Calculated properties

cubic RbBr (rubidium bromide) (space group Pm-3m), (110) surface plane, 5.6 Å film
functional: RPBE
theoretical band-gap energy: 3.8 eV
observed: bulk RbBr (rocksalt, Fm-3m): band gap = 7.4 eV